CdHg4SeTe4 (space group P1) / HSE06 (remark: doubtful: it includes the strain energy of another functional's geometry) / energy of mixing from Cd5SeTe4 and Hg5SeTe4 in the I-4 structure: 1.842 meV/atom
Cd$_{2}$Hg$_{3}$SeTe$_{4}$ (space group No. 5) / PBEsol / energy of mixing from Cd5SeTe4 and Hg5SeTe4 in the I-4 structure: 1.366 meV/atom
Cd4HgSeTe4 (space group P1) / HSE06 (remark: doubtful: it includes the strain energy of another functional's geometry) / energy of mixing from Cd5SeTe4 and Hg5SeTe4 in the I-4 structure: 3.250 meV/atom